First-principles data

Calculations on InTe₂ (space group P3̄m1, No. 164) with r2SCAN yield a DOS near EF (about ±0.2 eV) of 0.549 states/eV per atom, a mean magnitude of the group velocity on the Fermi surface of 7.480 10⁵ m/s, a VRH shear modulus G of 13.51 GPa, a modulus of elasticity (Hill average) of 37.07 GPa, an elastic tensor component C11 of 75.39 GPa and an elastic tensor component C12 of 37.63 GPa.